| Compound | Symmetry | Theory | Remark | ΔH_mix relative to LiNbO3 (C2/m) and LiTaO3 (C2/m) [meV per atom] |
|---|---|---|---|---|
| Li2TaNbO6 | #5 | HSE06 | doubtful: it includes the strain energy of another functional's geometry | 0.605 |